crystal; symmetry; method; formation energy [eV per atom]
As₂BeO₆; C2; r2SCAN+rVV10; -1.7